At the ωB97M-V//ωB97X-D3(BJ) level, the gas-phase dissociative ionization e⁻ + AlH3(OMe2) → AlH3⁺ + Me2O + 2 e⁻ (remark: not checked against measurements) shows a 0 K thermochemical limit for the reaction of 11.34 eV.

According to transition-state theory on PBE0-D3(BJ) with Lindemann falloff, the gas-phase reaction Zn(C2H5)(dmap) → ZnH(C2H5) + CH3N(CH3)CH2C(CH3)O (dmap: 1-dimethylamino-2-propoxide) (remark: the same calculation in ωB97M-V missed its lab check on main-group rates; the saddle lies below the separated products) has a log10 k (s⁻¹) at 300 °C in 100 Pa N₂ of 0.4.

At the r2SCAN+rVV10 level, the reaction Si-O + H2O → Si-OH + H-O of one molecule with one Si-O bond in normal-density amorphous SiO₂ generated by bond switching (lowest among the bonds of this kind examined) (remark: barely checked against measurements; the glass is a bond-switching model; probably about 0.2 eV too low, to judge by coupled cluster on molecules; the attacked bond doesn't fully break) shows a TS energy (relative to the isolated molecule and bare glass) of 0.28 eV.

According to ωB97M-V//ωB97X-D3(BJ), the gas-phase DEA pathway from B(SH)₂ to the fragment anion SH⁻ and its neutral counterpart B(SH) (remark: not checked against measurements) has a 0 K thermochemical limit for the reaction of 1.08 eV.

At the optB88-vdW//rev-vdW-DF2 level, the reaction Rh(cod)Cp(g) + 13/2 N2H4(g) → Rh(s) + 13 HCN(g) + 15 H2(g) (cod: 1,5-cyclooctadiene) (remark: this method missed its lab check, putting depositions too far uphill) shows an electronic reaction energy ΔEr of 14.09 eV, a ΔG at 200 °C with each gas at 1 bar of -4.04 eV, a ΔG at 300 °C with each gas at 1 bar of -6.95 eV and a ΔG at 400 °C with each gas at 1 bar of -9.91 eV.

According to HSE06 on r2SCAN geometries, an O atom (bonded to 3 In and 1 Zn; to 4 In without the defect; 2.44 Å from the defect) at an O vacancy holding two H (charge 0; as two H on metals; the missing O was bonded to 4 In; nearest metals In at 2.1 Å, In at 2.1 Å, In at 2.3 Å, In at 2.5 Å and In at 3.5 Å) in amorphous indium-zinc oxide (1:1 In:Zn) (remark: such values missed their lab check; a learned potential made the glass; includes a lasting rearrangement of the glass) has an electric quadrupole coupling constant C_Q of the O-17 nucleus of 2.72 MHz.

At the r2SCAN-D4//ωB97X-D3(BJ) level, the vapor-phase elimination of atomic O from ReO₂(OH) to give ReO(OH) (remark: not checked against measurements) shows a bond dissociation energy D_0 of 7.20 eV.

According to ωB97M-V//ωB97X-D3(BJ), the dissociation of Fe(C₄H₆)(CO)₂⁺ into Fe(C₄H₆)(CO)⁺ and CO in the gas phase (ligand: butadiene) (remark: not checked against measurements; a ground state's spin is unsure) has a dissociation energy at 0 K of 0.75 eV.